Simulation summary

| compound | system | theory | remark | standard deviation across samples of the minimum formation energy over all sites, charge +1 [eV] | between-sample standard deviation of the formation energy at the energetically most favorable site for charge -1, with the -1 state restricted to the hydride [eV] |
|---|---|---|---|---|---|
| interstitial H in amorphous In-Si-O with an In/Si atomic ratio of 14/1 | Fermi level at the conduction band minimum, against ½H2 | HSE06 | a learned potential made the glass; not checked against measurements | 0.14 | 0.31 |
| interstitial H in amorphous In-Hf-O with an In/Hf atomic ratio of 5/1 | Fermi level at the conduction band minimum, against ½H2 | HSE06 (relaxed in HSE06) | a learned potential made the glass; not checked against measurements | 0.16 | 0.14 |